Calculated properties

Crystal	Symmetry	System	measured	Method	Remark	Surface energy [J/m²]
(100) t-ZrO2 surface	-	10.8 Å thick film	ZrO2 (tetragonal, P42/nmc): mean surface energy 0.9 J/m² (powder, nanostructure, surface enthalpy, nanocrystalline, area from XRD crystallite size, oxide melt solution calorimetry)	RPBE	doubtful: it includes the strain energy of another functional's geometry	0.68
(100) IrPtSi2 surface	No. 31	7.1 Å thick film	-	PET-MAD-S 1.6 (machine-learned potential)	-	1.92
(100) Sr2HfZrO6 surface	No. 87	8.7 Å thick film	-	DFT (PBE)	-	1.12
(10-10) InSn surface	No. 194	8.0 Å thick film	-	revPBE	doubtful: it includes the strain energy of another functional's geometry	0.27
Li2AuP	P63/mmc	(0001) surface, 3.9 Å film	-	DFT (PBE)	-	0.40
(11-20) TiMoN2 surface	No. 187	5.2 Å thick film	-	MACE-MPA-0 (machine-learned potential)	-	1.17
(110) ZrTaC2 surface	No. 123	9.2 Å thick film	-	DFT (PBE)	-	1.39
(010) Mg3Se2S surface	No. 36	7.2 Å thick film	-	PET-OMat-S (machine-learned potential)	-	0.43